First-principles data

β-magnesium silver antimonide by r2SCAN meta-GGA → density of states within about 0.2 eV of the Fermi level 0.103 states/eV per atom
SnCrO<sub>2</sub> (P6<sub>3</sub>/mmc), (11-20) biaxial strain, ε = +1.5% by HSE06 hybrid DFT → density of states within about 0.2 eV of the Fermi level 0.084 states/eV per atom, spin polarisation near the Fermi level -0.53 %, largest spin moment on one atom 2.669 μB, energy relative to the unstrained cell 5.410 meV/atom, mean in-plane stress, positive in tension 4.694 GPa
Pt3TeS2Se3 (Cm), -1% uniaxial strain along [010] by DFT-LDA → density of states within about 0.2 eV of the Fermi level 0.173 states/eV per atom
GaNiMo (I4mm), fixed TaNiGa cell by r2SCAN+rVV10 → density of states within about 0.2 eV of the Fermi level 0.639 states/eV per atom, mean Fermi velocity 3.720 10⁵ m/s, Drude plasma energy (mean over directions) 4.702 eV, Drude plasma energy (in the basal plane) 5.080 eV, Drude plasma energy (along c) 3.836 eV, resistivity times mean free path, ρλ (mean over directions) 10.30 10⁻¹⁶ Ω m²
IrBaAs<sub>2</sub> (R-3m) by HSE06 hybrid DFT → density of states within about 0.2 eV of the Fermi level 0.308 states/eV per atom, mean Fermi velocity 5.819 10⁵ m/s
Al<sub>2</sub>RhRu<sub>2</sub>Ti (Cmmm) by r2SCAN meta-GGA → density of states within about 0.2 eV of the Fermi level 0.350 states/eV per atom
GaLa<sub>2</sub>Te (Cmcm) by r2SCAN+D4 → density of states within about 0.2 eV of the Fermi level 0.671 states/eV per atom
LaAg<sub>2</sub>Ca (Fm-3m) by r2SCAN+D4 → density of states within about 0.2 eV of the Fermi level 0.753 states/eV per atom, mean Fermi velocity 4.423 10⁵ m/s
RuBaAs (P4/nmm), (001) biaxial strain, ε = -2% by DFT (PBEsol) → density of states within about 0.2 eV of the Fermi level 0.759 states/eV per atom, energy relative to the unstrained cell 8.031 meV/atom, mean in-plane stress, positive in tension -2.249 GPa
CoNb<sub>2</sub> (I4/mmm) by r2SCAN+SOC → density of states within about 0.2 eV of the Fermi level 0.834 states/eV per atom, largest spin moment on one atom 1.365 μB, largest orbital moment on one atom, in size 0.057 μB
ZnPt<sub>3</sub>Sc<sub>2</sub> (P-3m1) by r2SCAN+SOC → density of states within about 0.2 eV of the Fermi level 0.505 states/eV per atom
Au<sub>5</sub>Mn (P-62m), pressurized to 6 GPa by LDA (VWN) → density of states within about 0.2 eV of the Fermi level 0.449 states/eV per atom, spin polarisation near the Fermi level -31.76 %, largest spin moment on one atom 3.957 μB
ZnPdZr<sub>4</sub> (P4/mmm) by r2SCAN+D3(BJ) → density of states within about 0.2 eV of the Fermi level 0.648 states/eV per atom
In<sub>2</sub>AgNiPd (P3m1), pressurized to 12 GPa by HSE06 hybrid DFT → density of states within about 0.2 eV of the Fermi level 0.397 states/eV per atom
Cu<sub>3</sub>InY<sub>2</sub> (P4mm), fixed Y<sub>2</sub>AgCu<sub>3</sub> cell by HSE03+SOC → density of states within about 0.2 eV of the Fermi level 0.470 states/eV per atom
SrAgIn (Imm2), -1.5% biaxial strain in the (001) plane by DFT-LDA → density of states within about 0.2 eV of the Fermi level 0.619 states/eV per atom